Calculated properties

Task: estimate the DFT-LDA result for the Rh-Al compound RhAl$_3$ (Pm$\bar{3}$m, #221).
Answer: theoretical E$_g$ 0.0 eV

Task: estimate the HSE06 hybrid DFT result for PbCd$_2$Te$_3$ (lead cadmium telluride) (Imm2, #44).
Answer: theoretical E$_g$ 1.8 eV

Q: What does HSE06@PBE give for ordered Ge$_{0.5}$Si$_{0.5}$O$_2$ (P2$_1$/c, #14)?
A: The theoretical E$_g$ is 4.6 eV.

Q: What does DFT (PBEsol) give for ordered Hf$_{0.5}$Zr$_{0.5}$C (P4/mmm, #123) (under uniaxial strain of -1.2% in the [001] direction)?
A: The theoretical E$_g$ is 0.0 eV.